Computed values

When single Cd atom on a freestanding h-BN monolayer with a tetravacancy made by removing one boron atom and its three nearest neighbours (where it lands) is calculated with r2SCAN+rVV10 (remark: this method missed its lab check), the distance from the sheet's mid-plane is 2.57 Å.
We ran HSE06 on Cu on Si's site in alpha-quartz SiO2 (P3221) (in its lowest form at each charge) (remark: not checked against measurements) and found that its defect relaxation volume for q = 0 is 0.3 Å3.
We ran r2SCAN+rVV10 on h-BN-like Al0.67Sc0.33N with 16.7% La substitution on the cation sublattice, layers constrained to be planar (clamped to the wurtzite phase's (0001) plane at -2% biaxial strain, one quasi-random Al24Sc16La8N48 cell) and found that its Q_Bader(Al), mean is 2.48 e, its Q_Bader(Sc), mean is 1.86 e, its Q_Bader(La), mean is 1.76 e and its Q_Bader(N), mean is -2.15 e.
When the point defect H_i in zincblende Si0.5Ge0.5 (an ordered alloy, in its lowest form at each charge) is calculated with HSE06 (remark: not checked against measurements), the defect level E(+1/-1) − Ev, hydrostatic strain with ΔV/V₀ = -1.5% is 0.461 eV, the defect level E(+1/-1) − Ev, hydrostatic strain with ΔV/V₀ = +1.5% is 0.536 eV, the charge transition level ε(+1/-1) relative to the VBM at -2% biaxial strain in the (001) plane, most favorable defect orientation is 0.334 eV, the charge transition level ε(+1/-1) relative to the VBM at +2% biaxial strain in the (001) plane, most favorable defect orientation is 0.386 eV, the (+1/-1) charge transition level above the VBM at -1% strain under uniaxial stress along [110], most favorable defect orientation is 0.417 eV and the (+1/-1) charge transition level above the VBM at +1% strain under uniaxial stress along [110], most favorable defect orientation is 0.478 eV.
We ran r2SCAN on an extra hydrogen atom in an interstitial position near the SiO2/SiC(1-100) boundary (4H polytype) (1.8 Å into the amorphous SiO2 from interface 1, bonded to 1 O at charge +1, bonded to 1 O at charge -1) (remark: one site in one model; shallow levels aren't counted; the H stays a proton, with its electrons on the stack's own atoms) and found that its stable charge state q at EF = EV (4H-SiC) is 1 e and its stable charge state for EF at the 4H-SiC conduction band minimum is -1 e.
We ran ωB97M-V/C-PCM//B3LYP-D4 with no outer waters on the aqueous equilibrium [LaCl(H2O)7]²⁺ + Cl⁻ ⇌ [LaCl2(H2O)7]⁺ (remark: the same calculation in ωB97M-V/SMD missed its lab check) and found that its log stability constant (log₁₀ K) at 25 °C is 7.5.
We ran rev-vdW-DF2 on NiCp2 adsorbed on bare CoSi2(111), ending in a Si-Co-Si trilayer (coverage 0.91 per nm², intact) (remark: not checked against measurements; partly dissociated, with a bond stretched by over 18%) and found that its adsorption energy (negative if bound) is -1.43 eV.
We ran a mean-field microkinetic model on rev-vdW-DF2 (worse than guessing on published processes) on thermal ALD of molybdenum films on Mo(110) from Mo(C6H6)(CO)3, with O2 as the second reactant (doses: 10 Pa for 2 s then 100 Pa for 10 s, with 5 s purges) (remark: this model missed its lab check; the model has no sink for the precursor's carbon, so any that stays limits growth; saturation is unsure, as dense layers rebuild the surface; no growth of Mo, with solid MoO2 favoured; that may be false, as this functional puts deposition too far uphill; the lack of growth may be false, as a ligand can't leave in the model; a gap in growth may be false, as a full layer can jam in the model) and found that its net Mo atom uptake per ALD cycle at 300 °C is 0.00 atoms/nm².
When gaseous Zr(NMe2)2 (name: bis(dimethylamido)zirconium) is calculated with ωB97M-V//ωB97X-D3(BJ) (remark: a ground state's spin is unsure; spin-contaminated), the singlet–triplet electronic energy gap (ET − ES) is 0.14 eV.
When an O atom (bonded to Si and Ti of the surface; one of 2 alike) of reacted O3 (split into 3 × O (on Si and Ti)) on bare, unpassivated (001) surface of the C54 polymorph of TiSi2 (coverage 0.64 per nm²) is calculated with r2SCAN+rVV10 (remark: the thin slab distorts; the surface is metastable, as it has a lower form; other products may be lower), the adsorbate–substrate bond distance d(O–Si) is 1.61 Å, the adsorbate–substrate bond distance d(O–Ti) is 1.91 Å and the height z (z = 0 at the top heavy atom of the adsorbate-free surface) is 1.0 Å.
We ran r2SCAN on heavily gallium-doped ZnO (P63mc, 6.25% of the zinc replaced, 2.6×10²¹ dopant atoms/cm³) (periodic array of neutral dopants, at the undoped r2SCAN lattice, no spin-orbit coupling) (remark: the same calculation in HSE06 missed its lab check) and found that its Fermi level relative to the valence band maximum is 2.818 eV, its increase in the optical gap ΔEg,opt is 1.815 eV, its m*_opt (electrons) is 0.583 mₑ and its unscreened free-carrier plasma energy is 2.50 eV.
We ran RPBE//rev-vdW-DF2 on the elementary step WF2* + * → WF* + F* on tetragonal WSi2(112) with Si termination and found that its activation energy from the adsorbed reactant is 0.05 eV.
We ran LDA on wurtzite GaN co-doped with Li (4.17% of cation sites) and Nb (4.17% of cation sites) (stress-free, one quasi-random Ga44Li2Nb2N48 cell) (remark: not checked against measurements) and found that its a is 3.168 Å and its unit-cell dimension along the c axis is 5.142 Å.
We ran r2SCAN-D4//ωB97X-D3(BJ) on the reaction Os(OH)3(g) → Os(OH)2(g) + OH(g) (remark: not checked against measurements; includes a large, rough spin-orbit shift; a ground state's spin is unsure) and found that its D_0 is 3.59 eV.
When the reaction Hf* + 4 F* + 2 CH3COOH(g) → Hf vacancy + HfF2(CH3COO)2(g) + 2 HF(g) at a top Hf atom (originally bonded to already come out onto the surface, 6.3 Å from its site, and has 6 F) on F-covered monoclinic HfO2(-111), 18.3 F atoms/nm² (in a rebuilt form of the surface, 1.31 nm² cell) is calculated with r2SCAN+rVV10 (remark: this method missed its lab check on which materials etch; the surface has many rebuilt forms, and lower ones may exist; the surface is metastable, as it has a lower form), the overall reaction energy per removed atom is 2.92 eV.
We ran optB88-vdW//r2SCAN+rVV10 on the reaction [C4H9S]* + CoCp(CO)2 → [C4H9S]Co(C5H5)(CO)* + CO (CoCp(CO)2 = dicarbonyl(cyclopentadienyl)cobalt) at a full inhibitor layer of butanethiol (bound by BuSH → C4H9S* + ½ H2; 5.7 per nm²), less one molecule per cell, on pristine Ru(0001) (1.57 nm² cell) (remark: not checked against measurements; from a constrained structure, not a true saddle; the top may be a constrained point on the way into the layer) and found that its ETS − E(separated reactants) is 0.61 eV.